Calculated properties

With transition-state theory on r2SCAN+rVV10, we obtain for the reaction O-H* + O-ZnCl* → (O)2Zn* + HCl (later ligand exchange; following O-H* + ZnCl2 → O-ZnCl* + HCl; the grafted Zn is bonded to one O and one OH of the surface) on amorphous SiO₂ with 4.1 OH/nm² (in-plane supercell area 1.45 nm²) (remark: this method missed its lab check on barriers; a lower path may exist; may be largely strain; one patch of a glass that a learned potential made; the products lie above the transition state; the saddle may be that of another motion) a log k (base 10, s⁻¹), 100 °C of -6.6, a log k (base 10, s⁻¹), 200 °C of -2.3, a log k (base 10, s⁻¹), 300 °C of 0.4 and a log k (base 10, s⁻¹), 400 °C of 2.4.

Calculations on CdTe (F-43m) with P on 3.12% of the Te sites (4.5×10²⁰ cm⁻³) (periodic array of neutral dopants, at the undoped r2SCAN+rVV10 lattice, no spin-orbit coupling) with LAK on r2SCAN geometries (remark: not checked against measurements) yield a band velocity at the Fermi surface normalized to the undoped band's (corrected for the dopant array's band folding) of 0.98, a Fermi-surface spectral weight of the unfolded band of 95 %, a P character of the band at the Fermi surface of 4.7 % and a Fermi-surface band character from the original atom on the dopant site, before substitution of 2.6 %.

With hybrid DFT (HSE06), we obtain for Vac(O)-Si(Y) in cubic yttrium sesquioxide (No. 206) (charge 0, spin 1/2, on the Y site with 6 O at a mean 2.28 Å, about C1 symmetry, nucleus: Si with 2 O at 1.68 to 1.69 Å, part of the defect and with the most spin) (remark: this charge is never the stable one; the isotropic part lacks core polarization) a Si-29 contact hyperfine constant of 29.1 MHz and an axial component b of the ²⁹Si hyperfine tensor (A∥ = a + 2b) of -47.2 MHz.

Calculations on Fᵢ-Hf(In) in indium gallium zinc oxide (No. 10) (cations ordered, In site, first shell of 6 O with mean distance 2.19 Å, m_tot = 1 μB at q = +1 and 0 μB at q = 0, metastable (not lowest-energy) state at q = 0) with DD-r2SCAN (remark: from an extrapolated curve; such barriers missed their lab check, and real ones can be far lower) yield a classical activation energy for hole capture at charge 0, from the CC diagram of 0.03 eV.

With DD-PBE0 on HSE06 geometries, we obtain for Zn on Si's site in 3C-SiC (F-43m) (3C polytype, charge 0, spin 1, about C3v symmetry, nucleus: Si with 4 C at 1.85 to 1.89 Å, 1.85 Å from the atom with the most spin, mean of 3 alike) (remark: the isotropic part lacks core polarization) a Si-29 contact hyperfine constant of 9.86 MHz and an axial component b of the ²⁹Si hyperfine tensor (A∥ = a + 2b) of 0.17 MHz.

Calculations on the gas-phase reaction Sc(OtBu)3 + NH3 → Sc(NH2)(OtBu)2 + tBuOH with transition-state theory on ωB97M(2)//PBE0-D3(BJ) (remark: not checked against measurements; the saddle lies below the separated products; the reactants first form a complex; the barrier from the reactants' complex may be much higher) yield a log10 of the reaction frequency per molecule (s⁻¹) in 100 Pa of co-reactant at 200 °C of -1.1, a log10 of the reaction frequency per molecule (s⁻¹) in 100 Pa of co-reactant at 300 °C of 0.5 and a log10 of the reaction frequency per molecule (s⁻¹) in 100 Pa of co-reactant at 400 °C of 1.6.

Calculations on the band of the antisymmetric Ge-H stretch of GeH3 bonded to Si (4 modes per cell) at the reacting site after the step Ge2H6(g) → GeH3* + GeH3* (at an adatom and the nearest rest atom (bare Si and bare Si)) on clean Si(111)-2×2 with adatoms (1.5 nm² per periodic cell) with r2SCAN+rVV10 (remark: the product may have lower forms) yield a minimum harmonic wavenumber among the band's modes of 2128 1/cm and an upper end of the band's harmonic frequency range of 2143 1/cm.

With DFT (PBEsol), we obtain for Hf₀.₅Zr₀.₅O₂ (polar orthorhombic Pca2₁) doped with Lu on 6.25% of the cation sublattice and charge-balanced by vacancies on 1.56% of O sites (Hf₁₅Zr₁₅Lu₂O₆₃ SQS (one configuration), (001) film strained biaxially by 0%, collective polarization reversal, anions crossing the cation planes, Pbcm-mediated) (remark: the same calculation in r2SCAN+rVV10 missed its lab check; real films switch at far lower fields) an intrinsic coercive field for forward switching, from the steepest slope of the energy path of 17.6 MV/cm and an E_c,int from the path's maximum slope, backward direction of 17.0 MV/cm.